WC run on Ge2SbGaTe5 (space group P3m1), +0.5% (0001) biaxial strain finished: density of states within about 0.2 eV of the Fermi level = 0.283 states/eV per atom
DFT (PBE) run on LaScAl2O6 (space group P-3m1) finished: formation energy = -3.1 eV per atom